{"formula": "low-density non-crystalline InGaZnO4 (mass density 4.75 g/cm³)", "case": "Ga atom (bonded to 4 O at 1.82 to 1.87 Å) (the lower in coupling of 2 such), quenched structure 5, no defects", "xc": "HSE06 on r2SCAN geometries", "remark": "such values missed their lab check; a learned potential made the glass", "quadrupole coupling C_Q of ⁷¹Ga [MHz]": -13.2}